- In<sub>4</sub>GaP<sub>3</sub>Sb<sub>2</sub> (No. 160): DFT (PBEsol) shear modulus (VRH average) 24.20 GPa, aggregate Young's modulus Y (VRH) 63.25 GPa, second-order elastic constant C<sub>11</sub> 86.30 GPa, second-order elastic constant C<sub>12</sub> 39.54 GPa, second-order elastic constant C<sub>13</sub> 33.20 GPa, second-order elastic constant C<sub>33</sub> 107.3 GPa